Simulation summary

triclinic C28H28Cu2I2N6S2(001) surface (space group P-1, triclinic), 2 H (out of CH2) termination above a half-occupied layer of H, N, C, C, C, S (out of HS) and CH, from the bulk band edges by HSE06 hybrid DFT => conduction band minimum below the vacuum level 2.50 eV
LiBiF6 (space group R-3), (01-12) surface, ending in half a plane of F over 2 F and LiBi, from the bulk band edges by r2SCAN meta-GGA => conduction band minimum below the vacuum level 7.39 eV
monoclinic KB5O7(OH)2·H2O(110) surface (space group P21/c, monoclinic), H termination above BO, from the bulk band edges by r2SCAN+rVV10 => conduction band minimum below the vacuum level 0.52 eV
cubic Ca3AsBr3(310) surface (space group Pm-3m, cubic), CaAs (out of CaAsBr) termination above a half-occupied layer of Ca2Br2, CaAs (out of CaAsBr) and Ca2Br2, from the bulk band edges by r2SCAN+rVV10 => conduction band minimum below the vacuum level 2.75 eV